r2SCAN meta-GGA gives a Pd-on-Cd substitution (Pd<sub>Cd</sub>) in chalcopyrite cadmium silicon phosphide (1 of 10 replaced) a substitution energy of 0.66 eV.
DFT (PBEsol) gives a K-on-Sr substitution (K<sub>Sr</sub>) in Sr<sub>2</sub>Pd<sub>6</sub>Ge<sub>3</sub> in P31m, No. 157 (1 of 6 replaced) a substitution energy of 2.11 eV.
r2SCAN meta-GGA gives a Cr-on-Mn substitution (Cr<sub>Mn</sub>) in BaMnNiP<sub>2</sub> in I-4m2, No. 119 (1 of 5 replaced) a substitution energy of -0.02 eV.
DFT (PBEsol) gives Ag substituting for Cu (6-fold site) in Ti3Cu3O in Fd-3m (1 in 12) a substitution energy of 0.59 eV.
r2SCAN meta-GGA predicts that an In-on-Ga substitution (In<sub>Ga</sub>) in Ti<sub>3</sub>MoGa<sub>2</sub> in P4/mmm, No. 123 (1 of 8 replaced) has a substitution energy of 0.71 eV.
r2SCAN meta-GGA predicts that a Cl-on-Se substitution (Cl<sub>Se</sub>) (site 2 of 3) in Ba<sub>6</sub>SSe<sub>5</sub> in C2/m, No. 12 (1 of 20 replaced) has a substitution energy of 0.07 eV.
SevenNet-0 (machine-learned potential) gives a Pb-on-Cd substitution (Pb<sub>Cd</sub>) in rock salt cadmium selenide (1 of 16 replaced) a substitution energy of -0.10 eV.
HSE06 hybrid DFT predicts that an Au-on-Hg substitution (Au<sub>Hg</sub>) in HgS (mercury sulfide) in P4<sub>2</sub>/mnm, No. 136 (1 of 16 replaced) (remark: doubtful: it includes the strain energy of another functional's geometry) has a substitution energy of 1.71 eV.
r2SCAN meta-GGA predicts that an Al-on-Cr substitution (Al<sub>Cr</sub>) in Z phase (NbCrN) (1 of 8 replaced) has a substitution energy of 0.12 eV.
r2SCAN+rVV10 predicts that a Te-on-Se substitution (Te<sub>Se</sub>) in plumboselite (Pb<sub>3</sub>SeO<sub>5</sub>) (1 of 4 replaced) has a substitution energy of -0.31 eV.
r2SCAN meta-GGA gives S substituting for O (site 1 of 3) in Sr2SnO4 in P42/ncm (1 in 16) a substitution energy of 3.95 eV.
HSE06 hybrid DFT predicts that Na substituting for Zn in ilmenite-type ZnSiO3 in R-3 (1 in 8) (remark: doubtful: it includes the strain energy of another functional's geometry) has a substitution energy of 2.68 eV.
DFT-LDA gives Cl substituting for O (3-fold site) in V2O5 in C2/m (1 in 20) (remark: doubtful: it includes the strain energy of another functional's geometry) a substitution energy of 2.63 eV.
r2SCAN meta-GGA gives Al substituting for Ti in AlB2-type TiB2 in P6/mmm (1 in 8) a substitution energy of 3.57 eV.
PET-MAD-S 1.6 (machine-learned potential) gives an In-on-Mg substitution (In<sub>Mg</sub>) in Mg<sub>2</sub>Ni<sub>3</sub>As in P6<sub>3</sub>/mmc, No. 194 (1 of 12 replaced) a substitution energy of 0.49 eV.
DFT-LDA gives a Mn-on-Ge substitution (Mn<sub>Ge</sub>) in GeAs<sub>2</sub>Te<sub>4</sub> in R-3m, No. 166 (1 of 4 replaced) (remark: doubtful: it includes the strain energy of another functional's geometry) a substitution energy of 0.81 eV.
HSE06 hybrid DFT gives a Pt-on-Ni substitution (Pt<sub>Ni</sub>) in half-Heusler ZrNiBi (1 of 8 replaced) a substitution energy of -0.72 eV.
HSE06 hybrid DFT gives Ta substituting for Zr in ZrIr2 in I41/amd (1 in 8) a substitution energy of 0.20 eV.
r2SCAN meta-GGA gives As substituting for Sn in GeSi3C3Sn in Pm (1 in 4) a substitution energy of 0.84 eV.
HSE06 hybrid DFT gives a N-on-As substitution (N<sub>As</sub>) (site 2 of 3) in In<sub>8</sub>As<sub>7</sub>Sb in R3, No. 146 (1 of 14 replaced) a substitution energy of 1.91 eV.
optB88-vdW gives a Li-on-Pd substitution (Li<sub>Pd</sub>) (next to 2 Cu, 3 In and 7 Pd) in Pd<sub>4</sub>CuIn in C2/m, No. 12 (1 of 24 replaced) (remark: doubtful: it includes the strain energy of another functional's geometry) a substitution energy of -0.70 eV.
DFT (PBEsol) gives Co substituting for Ni in inverse spinel NiFe2O4 in Imma (1 in 4) (remark: doubtful) a substitution energy of -0.17 eV.
r2SCAN meta-GGA gives a S-on-O substitution (S<sub>O</sub>) (next to 3 Lu) in Y<sub>2</sub>LuScO<sub>6</sub> in P-6m2, No. 187 (1 of 18 replaced) (remark: doubtful) a substitution energy of 4.52 eV.
HSE06 hybrid DFT predicts that a Eu-on-La substitution (Eu<sub>La</sub>) in A-type lanthanum oxide (1 of 18 replaced) has a substitution energy of 1.53 eV.
r2SCAN+D3(BJ) gives a K-on-Ba substitution (K<sub>Ba</sub>) in Ba<sub>2</sub>TiRuO<sub>6</sub> in Cmmm, No. 65 (1 of 6 replaced) (remark: doubtful: it includes the strain energy of another functional's geometry) a substitution energy of 3.31 eV.
r2SCAN meta-GGA predicts that a Br-on-I substitution (Br<sub>I</sub>) (site 1 of 2) in CsRb<sub>2</sub>YI<sub>6</sub> in R3, No. 146 (1 of 18 replaced) has a substitution energy of -0.62 eV.
r2SCAN meta-GGA gives a Cl-on-O substitution (Cl<sub>O</sub>) (5-fold site) in GdFeO3-type YTiO<sub>3</sub> (1 of 24 replaced) a substitution energy of 4.88 eV.
SCAN+rVV10 gives a Mo-on-W substitution (Mo<sub>W</sub>) (next to 2 S and 4 Se) in W<sub>3</sub>ReSSe<sub>7</sub> in P1, No. 1 (1 of 6 replaced) (remark: doubtful: it includes the strain energy of another functional's geometry) a substitution energy of -0.65 eV.
rVV10 gives a P-on-Sb substitution (P<sub>Sb</sub>) in paraelectric antimony sulfoiodide (1 of 8 replaced) a substitution energy of 0.74 eV.
DFT (PBEsol) gives a Co-on-Pt substitution (Co<sub>Pt</sub>) in Nb<sub>2</sub>PtSi<sub>2</sub> in C2/m, No. 12 (1 of 6 replaced) a substitution energy of 0.18 eV.
PET-OMAD-S (machine-learned potential) predicts that a Nb-on-Zr substitution (Nb<sub>Zr</sub>) in Zr<sub>2</sub>In<sub>9</sub> in P-3m1, No. 164 (1 of 6 replaced) has a substitution energy of 1.46 eV.
r2SCAN meta-GGA gives an I-on-Te substitution (I<sub>Te</sub>) in Cd<sub>5</sub>S<sub>2</sub>Se<sub>2</sub>Te in Cm, No. 8 (1 of 4 replaced) (remark: doubtful) a substitution energy of 0.64 eV.